First-principles data

bixbyite diindium trioxide, substitutional C on the O site, charge +3, spin 1/2, about C1 symmetry, nucleus: In with 3 O at 2.01 to 2.32 Å and 1 C at 2.12 Å, with the most spin
functional: r2SCAN on HSE06 geometries
remark: this charge is never the stable one; the isotropic part lacks core polarization
isotropic hyperfine coupling constant a$_{iso}$ for ¹¹⁵In: 1156 MHz
¹¹⁵In anisotropic HF coupling A$_{aniso}$ (A∥ = A$_{iso}$ + 2A_aniso): 76.4 MHz